Calculated properties

When ScBr2Cl in P1 is calculated with r²SCAN+D3(BJ) (remark: doubtful), the effective mass of electrons is 2.73 m₀. When Rb3KBr4F4 in Amm2 is calculated with optB88-vdW, the effective mass of electrons is 1.16 m₀. When LuFCl$_{2}$ in C2/c, monoclinic is calculated with GGA-PBEsol, the effective mass of electrons is 0.93 m₀. When NaBSiS$_{4}$ in I-4, tetragonal is calculated with GGA-PBEsol (remark: doubtful), the effective mass of electrons is 0.71 m₀. We ran DFT-LDA on Pb3CdS2Se2 in R-3m (remark: doubtful) and found that its effective mass of electrons is 0.21 m₀. When Cs$_{2}$RbKClF$_{3}$ in Pm, monoclinic is calculated with r²SCAN, the effective mass of electrons is 0.46 m₀. When BeCd$_{3}$S$_{2}$Te$_{2}$ in Fmm2, orthorhombic is calculated with r²SCAN, the effective mass of electrons is 0.17 m₀. When Li$_{2}$YScSeS$_{3}$ in Pm, monoclinic is calculated with GGA-PBEsol (remark: doubtful), the effective mass of electrons is 0.48 m₀.